Simulation summary

At the DFT (r2SCAN) level, the point defect V_{In}^{×} in Sc2Cu2In (P4/mbm, No. 127) (under indium-rich conditions) (remark: ends as Cu on In's site beside a vacancy of Cu) shows a unrelaxed formation energy of 3.04 eV and a change of net moment of 0.0 μB.
At the r2SCAN+rVV10 level, Cs3SmP2S8(001) surface (P2_1/c, No. 14) (Cs-terminated, with S beneath) shows a surface energy of 0.22 J/m2.
At the DFT (r2SCAN) level, Cs2SrV4O12(001) surface (P4/mmm, No. 123) (terminated by a half-occupied layer of Cs2Sr, with 4 O beneath, from the bulk band edges) shows an electron affinity of 2.99 eV.
At the DFT (r2SCAN) level, Hf on Si's site next to N on O's site in α-quartz SiO2 (P3221) shows a transition level above valence band (+2/+1) of 0.42 eV, a transition level above valence band (+1/0) of 0.87 eV and a transition level above valence band (0/-1) of 2.85 eV.